{"formula": "GaN, layered hexagonal, buckling suppressed by constraint, cation-site dopants Zn (16.7%) and Hf (16.7%)", "case": "epitaxial constraint: wurtzite-phase (0001), biaxial strain 0%, single quasirandom configuration, Ga32Zn8Hf8N48", "xc": "HSE06 on r²SCAN+rVV10 geometries", "remark": "not checked against measurements", "energy above the wurtzite film [meV per formula unit]": 381.4}
{"formula": "GaN, layered hexagonal, buckling suppressed by constraint, cation-site dopants Ca (8.33%) and Zr (8.33%)", "case": "epitaxial constraint: wurtzite-phase (0001), biaxial strain +2%, single quasirandom configuration, Ga40Ca4Zr4N48", "xc": "DFT (PBEsol)", "remark": "not checked against measurements", "energy above the wurtzite film [meV per formula unit]": 320.7}
{"formula": "GaN, layered hexagonal, buckling suppressed by constraint, cation-site dopants Zn (8.33%) and Zr (8.33%)", "case": "epitaxial constraint: wurtzite-phase (0001), biaxial strain -2%, single quasirandom configuration, Ga40Zn4Zr4N48", "xc": "r²SCAN+rVV10", "remark": "not checked against measurements", "energy above the wurtzite film [meV per formula unit]": 551.0}
{"formula": "AlN, layered hexagonal, buckling suppressed by constraint, cation-site dopants Ca (8.33%) and Ti (8.33%)", "case": "epitaxial constraint: wurtzite-phase (0001), biaxial strain -3%, single quasirandom configuration, Al40Ca4Ti4N48", "xc": "r2SCAN meta-GGA", "remark": "not checked against measurements", "energy above the wurtzite film [meV per formula unit]": 612.1}
{"formula": "AlN, layered hexagonal, buckling suppressed by constraint, cation-site dopants Mg (8.33%) and Hf (8.33%)", "case": "epitaxial constraint: wurtzite-phase (0001), biaxial strain -2%, single quasirandom configuration, Al40Mg4Hf4N48", "xc": "DFT-LDA", "remark": "not checked against measurements", "energy above the wurtzite film [meV per formula unit]": 450.0}
{"formula": "layered hexagonal (held flat) Al0.75Sc0.25N with Zr on 6.25% of the cation sites and compensating vacancies on 2.08% of the cation sites", "case": "clamped to the wurtzite phase's (0001) plane at -2% biaxial strain, one quasi-random Al32Sc12Zr3N48 cell", "xc": "r2SCAN meta-GGA", "remark": "not checked against measurements", "energy above the wurtzite film [meV per formula unit]": 328.2}
{"formula": "Al0.75Sc0.25N in the flat-layer P6_3/mmc-type hexagonal structure (planarity imposed), cation sites 6.25% occupied by Si and 2.08% vacant for charge neutrality", "case": "epitaxial constraint: wurtzite-phase (0001), biaxial strain +1%, single quasirandom configuration, Al32Sc12Si3N48", "xc": "r²SCAN+rVV10", "remark": "not checked against measurements", "energy above the wurtzite film [meV per formula unit]": 224.9}
{"formula": "layered hexagonal (held flat) Al0.67Sc0.33N with Y on 16.7% of the cation sites", "case": "clamped to the wurtzite phase's (0001) plane at +3% biaxial strain, one quasi-random Al24Sc16Y8N48 cell", "xc": "r²SCAN+rVV10", "remark": "not checked against measurements", "energy above the wurtzite film [meV per formula unit]": 65.9}
{"formula": "layered hexagonal (held flat) ZnO with Ca on 8.33% of the cation sites", "case": "clamped to the wurtzite phase's (0001) plane at 0% biaxial strain, one quasi-random Zn44Ca4O48 cell", "xc": "HSE06 on r²SCAN+rVV10 geometries", "remark": "not checked against measurements", "energy above the wurtzite film [meV per formula unit]": 252.4}
{"formula": "GaN, layered hexagonal, buckling suppressed by constraint, cation-site dopants Zn (16.7%) and Si (16.7%)", "case": "epitaxial constraint: wurtzite-phase (0001), biaxial strain -2%, single quasirandom configuration, Ga32Zn8Si8N48", "xc": "DFT-LDA", "remark": "not checked against measurements", "energy above the wurtzite film [meV per formula unit]": 637.2}
{"formula": "AlN, layered hexagonal, buckling suppressed by constraint, cation-site dopants Mg (16.7%) and Zr (16.7%)", "case": "epitaxial constraint: wurtzite-phase (0001), biaxial strain -1%, single quasirandom configuration, Al32Mg8Zr8N48", "xc": "DFT (PBEsol)", "remark": "not checked against measurements", "energy above the wurtzite film [meV per formula unit]": 283.9}
{"formula": "Al0.75Sc0.25N in the layered hexagonal phase constrained flat, with anion-site O at 6.25% and compensating cation vacancies at 2.08% of cation sites", "case": "epitaxial constraint: wurtzite-phase (0001), biaxial strain -3%, single quasirandom configuration, Al35Sc12N45O3", "xc": "HSE06 on r²SCAN+rVV10 geometries", "remark": "not checked against measurements", "energy above the wurtzite film [meV per formula unit]": 505.3}
{"formula": "layered hexagonal ZnO doped with 8.33 cat% Be, held flat", "case": "epitaxial constraint: wurtzite-phase (0001), biaxial strain -1%, single quasirandom configuration, Zn44Be4O48", "xc": "DFT-LDA", "remark": "not checked against measurements", "energy above the wurtzite film [meV per formula unit]": 307.2}
{"formula": "AlN, layered hexagonal, buckling suppressed by constraint, cation-site dopants Mg (25%) and Ta (12.5%)", "case": "epitaxial constraint: wurtzite-phase (0001), biaxial strain -3%, single quasirandom configuration, Al30Mg12Ta6N48", "xc": "r²SCAN+rVV10", "remark": "not checked against measurements", "energy above the wurtzite film [meV per formula unit]": 456.4}
{"formula": "GaN, layered hexagonal, buckling suppressed by constraint, cation-site dopants Zn (8.33%) and Hf (8.33%)", "case": "epitaxial constraint: wurtzite-phase (0001), biaxial strain -2%, single quasirandom configuration, Ga40Zn4Hf4N48", "xc": "r²SCAN+rVV10", "remark": "not checked against measurements", "energy above the wurtzite film [meV per formula unit]": 558.0}